Ru(CO)4 on RuAl(100) with Al termination and an H precoverage of 13.0 per nm², surface cell area 1.07 nm² by rev-vdW-DF2 (remark: the layer rearranges into a higher form than its reference, and a lower one may exist; it may split as it lands) => shortest bond from adsorbate Ru to surface Al 2.56 Å, shortest bond from adsorbate Ru to surface Ru 3.12 Å, shortest bond from adsorbate C to surface Ru 2.07 Å, shortest bond from adsorbate C to surface Al 2.10 Å, shortest bond from adsorbate O to surface Al 1.90 Å, longest Ru-C bond length within the adsorbate 2.34 Å